Calculated properties

formula & symmetry & case & theory & remark & result \\
\hline
rhombohedral ZnInGaO4 (indium gallium zinc oxide) & R3m, #160 & vacant O lattice site, 1×10^20 uncharged defects per cm³ at O positions with 1 Ga and 3 In in the first shell, ordered lattice, mean over all directions & HSE06 (partly with r²SCAN force constants) + T-matrix and Boltzmann transport & the same calculation in r2SCAN missed its lab check; the real, disordered material conducts heat much less well; probably a little high, from the phonon mesh; a lower structure may have been missed; this charge state may not be the stable one & suppression of the phonon thermal conductivity at 300 K 28 %; 300 K thermal resistivity rise due to defects 15 m K/kW \\
amorphous SiO2 with 4.1 Si-CH3 per nm² & - & O atom (in a molecule with no bond to the surface; bonded to H and C; donating an H bond to O) of intact adsorbed hexafluoroacetylacetone (enol), coverage 0.69 per nm² & HSE06 ΔSCF on r²SCAN+rVV10 geometries & not checked against measurements; one small patch, and a learned potential made the glass; at best metastable, as a reacted form is lower & core-level O 1s binding-energy shift (relative to O bonded to H and C in gaseous Hhfac) -1.31 eV \\
4H-silicon carbide & P6_3mc, #186 & Cl_C center, h configuration on the C sublattice, M(q = +2) = 1 μ_B, M(q = +1) = 0 μ_B & HSE06 & the spin is unsure; such values missed their lab check & lattice relaxation energy in charge state +2, starting from the relaxed structure of charge state +1 0.44 eV; Huang–Rhys S of the final charge state +2 after a vertical transition at the geometry of charge state +1 7.1; effective vibrational quantum ħΩ at charge +2 along the generalized coordinate Q between charge states +2 and +1 56 meV; lattice relaxation energy in charge state +1, starting from the relaxed structure of charge state +2 0.30 eV; Huang–Rhys S of the final charge state +1 after a vertical transition at the geometry of charge state +2 4.6; effective vibrational quantum ħΩ at charge +1 along the generalized coordinate Q between charge states +2 and +1 54 meV \\
polar o-phase (Pca21) HfO2 (011) film with 8 layers of metal ions and vacuum on both sides & - & polar axis along c, each face with 1 × (2 N substituted for 3 O) per 37 Å² surface cell & r²SCAN+rVV10 & not checked against measurements & polar displacement ratio u_mid/u_bulk (mid-film component along u_bulk) 44 %; magnitude of the in-plane cation off-centering relative to the anions at the slab center 0.121 Å; u_cation − u_anion at the slab center, projected on the normal pointing to the positive face 0.066 Å \\
amorphous Ta2O5 with 4.7 OH/nm² & - & reaction O-HfCl3* + H2O → O-HfCl2(OH)* + HCl (co-reactant's ligand exchange; following O-H* + HfCl4 → O-HfCl3* + HCl; the grafted Hf is bonded to two O and one OH of the surface), 1.27 nm² supercell & r²SCAN+rVV10 & one patch of a glass that a learned potential made & ZPE shift of the initial-state adsorption energy (before reaction) 0.11 eV \\
Ga-P bond breaking by HBr(aq) in GaP modeled as a Ga(OH)2(H2O)-PH2 cluster & - & 3 more waters included explicitly, 1 mol dm⁻³ etchant with its components already associated, metal first takes up the new ligand & ωB97M-V/SMD//B3LYP-D4 & this method missed its lab check; the metal has fewer neighbors than in many solids, so may react far more easily than its film; the metal may hold too few waters; ωB97M-V's barriers on metals are below measured ones & gas-phase electronic term ΔE‡_gas of the Gibbs energy of activation at 25 °C 89.3 kJ/mol; continuum solvation contribution to the Gibbs energy of activation at 25 °C -11.1 kJ/mol; ΔZPVE term in ΔG‡ (25 °C) -9.6 kJ/mol; thermal enthalpy contribution to the Gibbs free energy of activation at 25 °C -3.6 kJ/mol; entropy term (-TΔS) of the free energy barrier at 25 °C 8.4 kJ/mol \\
the reaction (EtCp)* + O* → cyclo[C(CH2CH2)CHCHCHCH]* + OH* on Ru(10-11) & - & - & RPBE//rev-vdW-DF2 & - & ETS − EIS, with the reactants adsorbed separately as the initial state 1.69 eV \\
rutile-phase TiO2 containing 1 Al and 1 Ta in place of Ti atoms per 8 formula units & - & lowest-energy configuration found, (001) film under +2% biaxial strain, space group Cm, ideal rutile axes with a ≤ b & PBEsol on r²SCAN+rVV10 geometries & not checked against measurements & avg. Ta Born effective charge (BEC, aa component) 6.76 e; average Born effective charge of Ta along the b axis 6.76 e; mean Born effective charge Z*cc of Ta 8.61 e; avg. O Born effective charge (BEC, aa component) -2.74 e; average Born effective charge of O along the b axis -2.74 e; mean Born effective charge Z*cc of O -3.40 e \\
gas-phase reaction Zn(vinyl)2 → Zn(vinyl) + vinyl & - & - & ωB97M(2)//PBE0-D3(BJ) & not checked against measurements & BDE_298 349.9 kJ/mol \\
aqueous reaction Si(CH3)2(OCH3)(CH2OC(O)(C(CH3)(=CH2))) + H2O → Si(OH)(CH3)2(CH2OC(O)(C(CH3)(=CH2))) + CH3OH & - & in pure water, 1 M undissociated molecules, continuum solvation only & DLPNO-CCSD(T)/CBS//B3LYP-D4 plus ωB97M-V/SMD solvation & checked against only a few measurements & Gibbs free energy change for the reaction at 25 °C -9.4 kJ/mol \\
an isolated pair of neutral Be and Ge atoms & - & lowest electronic state found, spin-unrestricted & scalar-relativistic r²SCAN & - & number of unpaired electrons (nα − nβ) at r = 1.4 Å 2; number of unpaired electrons (nα − nβ) at r = 1.5 Å 2; number of unpaired electrons (nα − nβ) at r = 1.6 Å 2; number of unpaired electrons (nα − nβ) at r = 1.8 Å 2; number of unpaired electrons (nα − nβ) at r = 2 Å 2 \\
TiSi2(001) (C54, bare) vs. SiO2 (amorphous, 4.1 OH/nm²) & - & initial uptake of HfCl4 after the inhibitor bis(dimethylamino)dimethylsilane (100 Pa; a full layer wherever it stays), precursor partial pressure 10 Pa & transition-state theory on r²SCAN+rVV10 (no better than guessing on published processes) & this method missed its lab check on sticking probabilities; first steps on ideal surfaces, not a film's selectivity; one patch of a glass that a learned potential made; the slab has a lower form; this approach missed its lab check on selectivity; uptake on SiO2 is rough; uptake on TiSi2(001) may be too high & lg of the uptake rate on TiSi2(001) relative to that on SiO2, at 150 °C -1.4; lg of the uptake rate on TiSi2(001) relative to that on SiO2, at 250 °C 0.2; lg of the uptake rate on TiSi2(001) relative to that on SiO2, at 350 °C 0.7 \\
the reaction Mo(EtCp)2* → Mo(EtCp)* + (EtCp)* on Mo(110) & - & - & r²SCAN+rVV10//rev-vdW-DF2 & the same calculation in rev-vdW-DF2 missed its lab check & transition-state energy relative to the adsorbed reactant 0.55 eV \\
hydrogen-passivated Si(100)-2×1 surface with one hydrogen atom on each dimer atom & - & etch step (*Si)2(*SiH)SiH + HCl(g) → (*Si)(*SiH)SiHCl + *SiH (HCl breaking the Si-Si back bond; biaxially strained by -2%), cell area 1.14 nm² & r²SCAN+rVV10 & not checked against measurements & reactant adsorption energy (negative if bound) -0.15 eV; product energy minus the sum of the isolated reactant energies -0.13 eV \\
amorphous InZnO_x (In/Zn = 2/1) & - & H atom (of a hydroxyl; nearest O at 0.978 and 2.14 Å; its O has In at 2.18 Å (which has 5 O), In at 2.30 Å (6 O), In at 2.63 Å (6 O)) at interstitial H (charge +1; as a hydroxyl; nearest metals Zn at 2.7 Å, In at 2.7 Å, In at 2.9 Å, Zn at 3.0 Å and In at 3.2 Å) & LAK on r²SCAN geometries & such values missed their lab check, which had only other elements; a learned potential made the glass & electric quadrupole coupling constant C_Q of the ²H nucleus 0.259 MHz; quadrupolar asymmetry 0.02 \\
bare Ir(111) slab & - & O atom (bonded to C) of intact adsorbed CO, coverage = 0.98/nm2 & RPBE ΔSCF on r²SCAN+rVV10 geometries & not checked against measurements & O 1s binding energy plus the adsorbate-free surface's work function minus the 1s binding energy of O bonded to C in gaseous CO -5.15 eV \\
C2H2 on Si-terminated Mo3Si(110) & - & - & detailed balance with unit sticking on optB88-vdW//rev-vdW-DF2 & the same calculation in rev-vdW-DF2 missed its lab check on binding energies & common logarithm of the desorption rate coefficient k_des in s⁻¹ at 200 °C -5.9; common logarithm of the desorption rate coefficient k_des in s⁻¹ at 300 °C -1.9; common logarithm of the desorption rate coefficient k_des in s⁻¹ at 400 °C 0.9 \\
amorphous In-Ga-Zn oxide (In:Ga:Zn = 2:1:3) & - & In atom (bonded to 7 O; to 6 O without the defect; 3.96 Å from the defect) at interstitial H (charge -1; as a hydroxyl; nearest metals Zn at 2.4 Å, Ga at 2.5 Å, In at 2.7 Å, In at 2.7 Å and In at 2.7 Å) & r2SCAN & such values missed their lab check, which had only other elements; a learned potential made the glass; metals trap two of the electrons, and in HSE06 such forms are almost never as stable as charge +1; includes a lasting rearrangement of the glass & QCC C_Q for In-115 -250 MHz; quadrupolar asymmetry 0.43 \\
wurtzite-type AlN with strontium substituted on 8.33% and zirconium on 8.33% of the cation sites & - & stress-free, Al40Sr4Zr4N48 SQS supercell, one configuration, monodomain & r²SCAN+rVV10 & not checked against measurements & elastic tensor component C11 314 GPa; elastic tensor component C12 134 GPa; elastic tensor component C13 112 GPa; elastic tensor component C33 295 GPa; elastic tensor component C44 93 GPa \\
2H-WSe2 & P63/mmc & Ca on W's site, with the pure elements as reservoirs & rev-vdW-DF2 with HSE06 band edges & not checked against measurements & defect formation enthalpy with the Fermi energy at midgap 1.15 eV; stable charge state q at midgap EF -1 e \\
surface decomposition of AlH(CH3)2Cl* to Al(CH3)2Cl* + H* on the Al termination of Al3Ti(110) & - & - & r²SCAN+rVV10//rev-vdW-DF2 & this method puts whole depositions too far uphill; an adsorbate has partly split & energy change of the surface reaction, each species adsorbed on its own 0.28 eV \\
Ru at the Σ5 (001) twist grain boundary in fcc Cu & - & substituting on the most compressed Cu site, one solute atom per 0.64 nm² & r2SCAN & this method missed its lab check & E_seg relative to a substitutional site in bulk Cu (negative if bound) 0.07 eV \\
gaseous Hf(NH2)(NMe2)3⁺ & - & doublet, cation of: amidotris(dimethylamido)hafnium & ωB97X-D3(BJ) & - & length of the shortest bond between central Hf and ligand N 2.002 Å; longest center-to-ligand Hf–N distance 2.239 Å; smallest nitrogen–hafnium–nitrogen angle 98 °; θ_max(N–Hf–N) 118 ° \\
N vacancy near the interface of SiO2 on Si3N4 & - & 3-coordinated site (all Si) in amorphous Si3N4, 3.6 Å away from interface 2 & HSE06 & one site in one model; not converged with the cell's size; this method missed its lab check & disproportionation energy U_eff for 2 D^q → D^(q+1) + D^(q−1), q = 0 1.30 eV \\